TiNi martensite(010), film 9.9 angstroms in thickness
functional: r²SCAN+rVV10
density of states within about 0.2 eV of the Fermi level: 0.892 states/eV per atom

CuAgZr4(100) in C2/m, no. 12, film 22.7 angstroms in thickness
functional: GGA-PBEsol
density of states within about 0.2 eV of the Fermi level: 0.959 states/eV per atom

simple cubic Ge in Pm-3m, (001) surface, 16.3 Å film
functional: GGA-PBE
density of states within about 0.2 eV of the Fermi level: 0.475 states/eV per atom

Cu6Ni, (001) slab, approx. thickness: 8 Å, orientation: {311} (parent cubic basis), substitution: Ag for outermost Cu
functional: optB86b-vdW
density of states within about 0.2 eV of the Fermi level: 0.409 states/eV per atom

Ru2CSi in P21, no. 4
functional: GGA-PBE
density of states within about 0.2 eV of the Fermi level: 0.337 states/eV per atom

Fe2O3 in R-3c, no. 167
functional: GGA-PBEsol
density of states within about 0.2 eV of the Fermi level: 0.792 states/eV per atom
spin polarisation near the Fermi level: -98.53 %
largest spin moment on one atom: 0.939 μB
experiment: Fe2O3 (α, corundum, R-3c): ordered moment 5 μB (for Fe, approximate, neutron diffraction)

GeSb2Se4 in R-3m, (10-11) surface, 10.6 Å film
functional: r²SCAN
remark: doubtful
density of states within about 0.2 eV of the Fermi level: 0.389 states/eV per atom

4H-Ag(0001) in P63/mmc, no. 194, film 11.7 angstroms in thickness
functional: LDA
density of states within about 0.2 eV of the Fermi level: 0.283 states/eV per atom

CoNiB in Ima2
functional: LDA
density of states within about 0.2 eV of the Fermi level: 1.054 states/eV per atom
spin polarisation near the Fermi level: -15.75 %
largest spin moment on one atom: 0.157 μB

Pt2GeSi(010) in Pmc21, no. 26, film 17.9 angstroms in thickness
functional: LDA
density of states within about 0.2 eV of the Fermi level: 0.368 states/eV per atom

MoTiN2 in P-3m1, no. 164
functional: GGA-PBEsol
remark: doubtful
density of states within about 0.2 eV of the Fermi level: 0.288 states/eV per atom

MnCrTe2(11-20) in R3m, no. 160, film 4.4 angstroms in thickness
functional: GGA-PBE
density of states within about 0.2 eV of the Fermi level: 0.593 states/eV per atom
spin polarisation near the Fermi level: 90.83 %
largest spin moment on one atom: 4.097 μB

AlCrMo(110) in I4mm, no. 107, film 4.4 angstroms in thickness
functional: GGA-PBE
remark: doubtful
density of states within about 0.2 eV of the Fermi level: 1.101 states/eV per atom

Ni3Pt2, (100) slab, approx. thickness: 8 Å, orientation: {211} (parent cubic basis), substitution: Mn for outermost Pt
functional: GGA-PBE
density of states within about 0.2 eV of the Fermi level: 1.175 states/eV per atom
spin polarisation near the Fermi level: -64.70 %
largest spin moment on one atom: 3.727 μB

IrO2(001) in P42/mnm, no. 136, film 7.9 angstroms in thickness
functional: GGA-PBEsol
density of states within about 0.2 eV of the Fermi level: 0.882 states/eV per atom

SrPb in Cmcm
functional: GGA-PBE
density of states within about 0.2 eV of the Fermi level: 0.445 states/eV per atom
mean Fermi velocity: 4.907 10⁵ m/s

NiRuGe2 in P21, no. 4
functional: GGA-PBEsol
remark: doubtful
density of states within about 0.2 eV of the Fermi level: 0.193 states/eV per atom

NiPdCo(110) in I4mm, no. 107, film 5.5 angstroms in thickness
functional: GGA-PBE
density of states within about 0.2 eV of the Fermi level: 1.346 states/eV per atom
spin polarisation near the Fermi level: -78.93 %
largest spin moment on one atom: 1.986 μB

FeCo2, (0001) film, about 12 Å thick ({111} on the underlying cubic axes)
functional: rSCAN
density of states within about 0.2 eV of the Fermi level: 1.049 states/eV per atom
spin polarisation near the Fermi level: -73.34 %
largest spin moment on one atom: 2.847 μB

Zr2PtZn in P4mm
functional: GGA-PBEsol
density of states within about 0.2 eV of the Fermi level: 0.606 states/eV per atom

C49 ZrSi2
functional: r²SCAN
density of states within about 0.2 eV of the Fermi level: 0.215 states/eV per atom

rock-salt YSe in Fm-3m
functional: optB86b-vdW
density of states within about 0.2 eV of the Fermi level: 0.495 states/eV per atom
mean Fermi velocity: 8.490 10⁵ m/s

Al4NbTi(010) in Amm2, no. 38, film 3.9 angstroms in thickness
functional: GGA-PBE
density of states within about 0.2 eV of the Fermi level: 0.988 states/eV per atom

VHfSe2Te2 in Pm, no. 6
functional: PBE+D3(BJ)
density of states within about 0.2 eV of the Fermi level: 0.475 states/eV per atom
spin polarisation near the Fermi level: 59.50 %
largest spin moment on one atom: 1.396 μB